Simulation summary

VMoB [Pnma]; DFT (r2SCAN); unscreened Drude ħω_p: 3.58 eV; minimum unscreened plasma energy over polarizations: 3.09 eV; lowest plasmon frequency: 23.87 eV; solar absorptance αs (opaque): 41 %; visible light transmission (VLT) through a 10 nm film: 18 %; bandwidth of hyperbolic dispersion: 0.00 eV
CrIrPt2 [P4/mmm]; DFT (r2SCAN); unscreened Drude ħω_p: 6.44 eV; minimum unscreened plasma energy over polarizations: 6.24 eV; quasi-static Q_LSPR (−ε1/ε2) at 633 nm: 0.21; solar absorptance αs (opaque): 31 %; visible light transmission (VLT) through a 10 nm film: 15 %; bandwidth of hyperbolic dispersion: 0.00 eV
TaFe2Ni [P4/mmm]; DFT (r2SCAN); unscreened Drude ħω_p: 4.16 eV; minimum unscreened plasma energy over polarizations: 4.07 eV; lowest plasmon frequency: 16.68 eV; solar absorptance αs (opaque): 42 %; visible light transmission (VLT) through a 10 nm film: 12 %; bandwidth of hyperbolic dispersion: 0.00 eV
IrPdIn2 [P4/mmm]; DFT (r2SCAN); unscreened Drude ħω_p: 6.57 eV; minimum unscreened plasma energy over polarizations: 5.03 eV; lowest plasmon frequency: 12.13 eV; quasi-static Q_LSPR (−ε1/ε2) at 633 nm: 0.12; solar absorptance αs (opaque): 40 %; visible light transmission (VLT) through a 10 nm film: 42 %
Pd2Ag8Au [C2/m]; DFT (r2SCAN); unscreened Drude ħω_p: 6.81 eV; minimum unscreened plasma energy over polarizations: 6.70 eV; quasi-static Q_LSPR (−ε1/ε2) at 633 nm: 1.2; solar absorptance αs (opaque): 24 %; visible light transmission (VLT) through a 10 nm film: 40 %; bandwidth of hyperbolic dispersion: 0.00 eV
Cu2AlGeTe4 [I-42m]; r2SCAN+rVV10; unscreened Drude ħω_p: 2.29 eV; minimum unscreened plasma energy over polarizations: 1.00 eV; lowest plasmon frequency: 15.85 eV; onset of interband transitions: 0.68 eV; solar absorptance αs (opaque): 68 %; visible light transmission (VLT) through a 10 nm film: 56 %
GdB2C2 [P4/mbm]; DFT (r2SCAN); unscreened Drude ħω_p: 4.55 eV; minimum unscreened plasma energy over polarizations: 4.35 eV; lowest plasmon frequency: 17.51 eV; solar absorptance αs (opaque): 53 %; visible light transmission (VLT) through a 10 nm film: 61 %; bandwidth of hyperbolic dispersion: 0.00 eV
BaPdInGa [R3m]; DFT (r2SCAN); unscreened Drude ħω_p: 4.37 eV; minimum unscreened plasma energy over polarizations: 3.10 eV; lowest plasmon frequency: 2.51 eV; spectral width of the transmission window above the plasmon: 0.00 eV; quasi-static Q_LSPR (−ε1/ε2) at 633 nm: 0.73; solar absorptance αs (opaque): 44 %
SrAu2Sb2 [P4/nmm]; r2SCAN+rVV10; unscreened Drude ħω_p: 4.47 eV; minimum unscreened plasma energy over polarizations: 2.95 eV; lowest plasmon frequency: 11.81 eV; solar absorptance αs (opaque): 47 %; visible light transmission (VLT) through a 10 nm film: 26 %; bandwidth of hyperbolic dispersion: 0.00 eV
YTiZn2 [P4/mmm]; DFT (r2SCAN); unscreened Drude ħω_p: 2.89 eV; lowest plasmon frequency: 13.82 eV; solar absorptance αs (opaque): 47 %; visible light transmission (VLT) through a 10 nm film: 28 %; average imaginary part of the interband relative permittivity (800–2500 nm): 30
Nb2Ni3Cu [P6_3/mmc]; DFT (r2SCAN); unscreened Drude ħω_p: 2.93 eV; minimum unscreened plasma energy over polarizations: 2.87 eV; lowest plasmon frequency: 16.86 eV; quasi-static Q_LSPR (−ε1/ε2) at 633 nm: 0.37; solar absorptance αs (opaque): 34 %; visible light transmission (VLT) through a 10 nm film: 17 %
Y3Sc2S7 [C2/m]; DFT (r2SCAN); unscreened Drude ħω_p: 2.02 eV; minimum unscreened plasma energy over polarizations: 0.72 eV; lowest plasmon frequency: 1.15 eV; onset of interband transitions: 0.73 eV; spectral width of the transmission window above the plasmon: 0.00 eV; solar absorptance αs (opaque): 76 %
Sc3PdGa3Ge2 [P-62m]; DFT (r2SCAN); unscreened Drude ħω_p: 3.16 eV; minimum unscreened plasma energy over polarizations: 2.67 eV; lowest plasmon frequency: 15.34 eV; solar absorptance αs (opaque): 47 %; visible light transmission (VLT) through a 10 nm film: 19 %; bandwidth of hyperbolic dispersion: 0.00 eV
Sc3Ru2Si3 [Cmcm]; DFT (r2SCAN); unscreened Drude ħω_p: 2.26 eV; minimum unscreened plasma energy over polarizations: 1.61 eV; lowest plasmon frequency: 18.49 eV; solar absorptance αs (opaque): 50 %; visible light transmission (VLT) through a 10 nm film: 29 %; bandwidth of hyperbolic dispersion: 0.00 eV
SrCu5Si2 [Immm]; DFT (r2SCAN); unscreened Drude ħω_p: 5.53 eV; minimum unscreened plasma energy over polarizations: 4.66 eV; lowest plasmon frequency: 14.78 eV; quasi-static Q_LSPR (−ε1/ε2) at 633 nm: 0.51; solar absorptance αs (opaque): 36 %; visible light transmission (VLT) through a 10 nm film: 41 %
Ca4AsP2 [I-42d]; DFT (r2SCAN); unscreened Drude ħω_p: 1.88 eV; lowest plasmon frequency: 1.44 eV; spectral width of the transmission window above the plasmon: 0.00 eV; solar absorptance αs (opaque): 70 %; visible light transmission (VLT) through a 10 nm film: 87 %; bandwidth of hyperbolic dispersion: 0.00 eV